According to B3PW91, GaInCs2Se4 (No. 5) (remark: doubtful: it includes the strain energy of another functional's geometry) has an E_mix (ref. CsInSe2 and CsGaSe2, both C2/c) of 4.529 meV per atom.